Formula, Space group, Method, Remark, Energy of mixing from NaFe2BiO6 and NaTi2BiO6 in the R3 structure [meV/atom]
NaTiFeBiO6, R3, SevenNet-0 (machine-learned potential), doubtful: the cell and its end members may not have kept one structure, 19.37